{"compound": "wurtzite GaN with In on 41.7% of the cation sites", "system": "stress-free, one quasi-random Ga28In20N48 cell", "method": "DFT-r2SCAN", "remark": "not checked against measurements", "static dielectric constant in the c-plane, strain-clamped": 11.11, "clamped static relative permittivity along the c axis": 12.29}
{"compound": "wurtzite BeO alloyed with Mg at 8.33% of the cation sites", "system": "fully relaxed, single Be₄₄Mg₄O₄₈ SQS", "method": "r2SCAN+rVV10", "remark": "not checked against measurements", "static dielectric constant in the c-plane, strain-clamped": 6.95, "clamped static relative permittivity along the c axis": 7.97, "ε∞,⊥": 2.94, "high-frequency dielectric constant parallel to the c axis": 3.00}